Within r2SCAN, Pd6ZrSi4 (space group P-6m2, #187) is found to have an interband part of Im ε(ω) at a photon energy of 0.5 eV of 38, an interband part of Im ε(ω) at a photon energy of 0.75 eV of 45, an interband part of Im ε(ω) at a photon energy of 1 eV of 28, an interband part of Im ε(ω) at a photon energy of 1.25 eV of 24, an interband part of Im ε(ω) at a photon energy of 1.5 eV of 23 and an interband part of Im ε(ω) at a photon energy of 2 eV of 17.

ZnTi6As2 (space group P-62m, #189) was studied in r2SCAN, where its interband part of Im ε(ω) at a photon energy of 0.5 eV equals 33, its interband part of Im ε(ω) at a photon energy of 0.75 eV equals 32, its interband part of Im ε(ω) at a photon energy of 1 eV equals 35, its interband part of Im ε(ω) at a photon energy of 1.25 eV equals 33, its interband part of Im ε(ω) at a photon energy of 1.5 eV equals 29 and its interband part of Im ε(ω) at a photon energy of 2 eV equals 20.

InAg4La5 (space group P4/mmm, #123) was studied in r2SCAN, where its interband part of Im ε(ω) at a photon energy of 0.5 eV equals 66, its interband part of Im ε(ω) at a photon energy of 0.75 eV equals 37, its interband part of Im ε(ω) at a photon energy of 1 eV equals 26, its interband part of Im ε(ω) at a photon energy of 1.25 eV equals 24, its interband part of Im ε(ω) at a photon energy of 1.5 eV equals 19 and its interband part of Im ε(ω) at a photon energy of 2 eV equals 14.

Within r2SCAN, TaZr5 (space group Cm, #8) is found to have an interband part of Im ε(ω) at a photon energy of 3 eV of 17 and an interband part of Im ε(ω) at a photon energy of 5 eV of 11.

Within r2SCAN, Ni4ScLu (space group F-43m, #216) is found to have an interband part of Im ε(ω) at a photon energy of 0.5 eV of 81, an interband part of Im ε(ω) at a photon energy of 0.75 eV of 83, an interband part of Im ε(ω) at a photon energy of 1 eV of 38, an interband part of Im ε(ω) at a photon energy of 1.25 eV of 33, an interband part of Im ε(ω) at a photon energy of 1.5 eV of 38 and an interband part of Im ε(ω) at a photon energy of 2 eV of 24.

Within r2SCAN, Zn3Ag2 (space group C2/m, #12) is found to have an interband part of Im ε(ω) at a photon energy of 3 eV of 13 and an interband part of Im ε(ω) at a photon energy of 5 eV of 2.8.

Within r2SCAN, Al7Cu4Y3 (space group C2/m, #12) is found to have an interband part of Im ε(ω) at a photon energy of 0.5 eV of 68, an interband part of Im ε(ω) at a photon energy of 0.75 eV of 48, an interband part of Im ε(ω) at a photon energy of 1 eV of 43, an interband part of Im ε(ω) at a photon energy of 1.25 eV of 34, an interband part of Im ε(ω) at a photon energy of 1.5 eV of 29 and an interband part of Im ε(ω) at a photon energy of 2 eV of 19.

Mo6VTi (space group P4/mmm, #123) was studied in r2SCAN, where its interband part of Im ε(ω) at a photon energy of 0.5 eV equals 73, its interband part of Im ε(ω) at a photon energy of 0.75 eV equals 47, its interband part of Im ε(ω) at a photon energy of 1 eV equals 40, its interband part of Im ε(ω) at a photon energy of 1.25 eV equals 37, its interband part of Im ε(ω) at a photon energy of 1.5 eV equals 34 and its interband part of Im ε(ω) at a photon energy of 2 eV equals 29.

HfAu3Te4 (space group P-43m, #215) was studied in r²SCAN+rVV10, where its interband part of Im ε(ω) at a photon energy of 3 eV equals 9.7 and its interband part of Im ε(ω) at a photon energy of 5 eV equals 7.3.

Within r2SCAN, Pd3RhSi4 (space group Pm, #6) is found to have an interband part of Im ε(ω) at a photon energy of 3 eV of 16 and an interband part of Im ε(ω) at a photon energy of 5 eV of 11.

Al9Co2La (space group I41/amd, #141) was studied in r2SCAN, where its interband part of Im ε(ω) at a photon energy of 0.5 eV equals 90, its interband part of Im ε(ω) at a photon energy of 0.75 eV equals 54, its interband part of Im ε(ω) at a photon energy of 1 eV equals 46, its interband part of Im ε(ω) at a photon energy of 1.25 eV equals 38, its interband part of Im ε(ω) at a photon energy of 1.5 eV equals 32 and its interband part of Im ε(ω) at a photon energy of 2 eV equals 28.

Within r2SCAN, CaCo2SiC (space group Cmcm) is found to have an interband part of Im ε(ω) at a photon energy of 3 eV of 13 and an interband part of Im ε(ω) at a photon energy of 5 eV of 5.2.

InSe (space group Pmmn, #59) was studied in r²SCAN+rVV10, where its interband part of Im ε(ω) at a photon energy of 0.5 eV equals 0.04, its interband part of Im ε(ω) at a photon energy of 0.75 eV equals 0.19, its interband part of Im ε(ω) at a photon energy of 1 eV equals 0.23, its interband part of Im ε(ω) at a photon energy of 1.25 eV equals 0.61, its interband part of Im ε(ω) at a photon energy of 1.5 eV equals 2.9 and its interband part of Im ε(ω) at a photon energy of 2 eV equals 5.7.

Within r2SCAN, dhcp FeH (space group P63/mmc, #194) is found to have an interband part of Im ε(ω) at a photon energy of 3 eV of 13 and an interband part of Im ε(ω) at a photon energy of 5 eV of 4.2.

Within r2SCAN, Y8Ge3SeS4 (space group R-3m, #166) is found to have an interband part of Im ε(ω) at a photon energy of 3 eV of 7.8 and an interband part of Im ε(ω) at a photon energy of 5 eV of 6.5.

AlCu5Pt4 (space group P-1, #2) was studied in r2SCAN, where its interband part of Im ε(ω) at a photon energy of 3 eV equals 11 and its interband part of Im ε(ω) at a photon energy of 5 eV equals 5.5.

AlGa9In2 (space group P4/mmm, #123) was studied in r2SCAN, where its interband part of Im ε(ω) at a photon energy of 3 eV equals 6.8 and its interband part of Im ε(ω) at a photon energy of 5 eV equals 1.5.

Within r²SCAN+rVV10, SnZrSe4 (space group Pmn21, #31) is found to have an interband part of Im ε(ω) at a photon energy of 0.5 eV of 1.2, an interband part of Im ε(ω) at a photon energy of 0.75 eV of 1.7, an interband part of Im ε(ω) at a photon energy of 1 eV of 4.0, an interband part of Im ε(ω) at a photon energy of 1.25 eV of 4.3, an interband part of Im ε(ω) at a photon energy of 1.5 eV of 8.1 and an interband part of Im ε(ω) at a photon energy of 2 eV of 7.5.

Within r2SCAN, AlNbPt2 (space group P4/mmm, #123) is found to have an interband part of Im ε(ω) at a photon energy of 0.5 eV of 45, an interband part of Im ε(ω) at a photon energy of 0.75 eV of 36, an interband part of Im ε(ω) at a photon energy of 1 eV of 29, an interband part of Im ε(ω) at a photon energy of 1.25 eV of 27, an interband part of Im ε(ω) at a photon energy of 1.5 eV of 24 and an interband part of Im ε(ω) at a photon energy of 2 eV of 15.

Within r2SCAN, SnCoTcHf (space group F-43m, #216) is found to have an interband part of Im ε(ω) at a photon energy of 3 eV of 12 and an interband part of Im ε(ω) at a photon energy of 5 eV of 12.

Y4AsPSe2 (space group P2/m, #10) was studied in r2SCAN, where its interband part of Im ε(ω) at a photon energy of 3 eV equals 5.6 and its interband part of Im ε(ω) at a photon energy of 5 eV equals 8.0.

GaVNbC (space group P63mc, #186) was studied in r2SCAN, where its interband part of Im ε(ω) at a photon energy of 0.5 eV equals 30, its interband part of Im ε(ω) at a photon energy of 0.75 eV equals 29, its interband part of Im ε(ω) at a photon energy of 1 eV equals 35, its interband part of Im ε(ω) at a photon energy of 1.25 eV equals 20, its interband part of Im ε(ω) at a photon energy of 1.5 eV equals 17 and its interband part of Im ε(ω) at a photon energy of 2 eV equals 18.

Within r2SCAN, Zn7Pd3 (space group C2/m, #12) is found to have an interband part of Im ε(ω) at a photon energy of 3 eV of 9.1 and an interband part of Im ε(ω) at a photon energy of 5 eV of 6.5.

ZnPdYLa (space group Amm2, #38) was studied in r2SCAN, where its interband part of Im ε(ω) at a photon energy of 3 eV equals 7.1 and its interband part of Im ε(ω) at a photon energy of 5 eV equals 5.3.